First-principles data

Compound & Symmetry & System & Functional & Result \\
\hline
Hf$_{2}$N$_{2}$S & No. 164 & under 6 GPa pressure & r²SCAN & lattice constant a 3.537 Å; lattice constant c 6.317 Å; density 10.12 g/cm³; mean distance to the nearest neighbour 2.225 Å; shortest distance from S to its first shell of neighbours 2.764 Å; longest distance from S to its first shell of neighbours 3.080 Å \\
fluorite-type SrCl2 & Fm-3m & -3% biaxial strain in the (001) plane & LDA & energy relative to the unstrained cell 14.20 meV/atom; mean in-plane stress, positive in tension -3.006 GPa \\
AuClCs$_{3}$I$_{2}$Rb & No. 6 & - & PBEsol & transverse speed of sound in a polycrystal 1.099 km/s; elastic Debye temperature 101.0 K \\
tungsten gallium carbide W$_{2}$GaC & No. 194 & under 1.5 GPa pressure & HSE06 & theoretical band gap 0.0 eV \\
tantalum molybdenum arsenide Ta$_{3}$MoAs$_{4}$ & No. 5 & - & PBEsol & density of states within about 0.2 eV of the Fermi level 0.451 states/eV per atom \\
BaBiO$_{6}$Sb & No. 149 & - & PBEsol & static dielectric constant 11 \\
zirconium titanium magnesium selenide Zr$_{3}$Ti$_{3}$MgSe$_{2}$ & No. 189 & - & SevenNet-0 (machine-learned potential) & elastic constant C44 36.75 GPa; Poisson's ratio (Hill average) 0.402; longitudinal speed of sound in a polycrystal 4.705 km/s; transverse speed of sound in a polycrystal 1.907 km/s; elastic Debye temperature 242.5 K \\
potassium lutetium oxide KLuO$_{2}$ & No. 166 & - & PBEsol+D4 & static dielectric constant 14 \\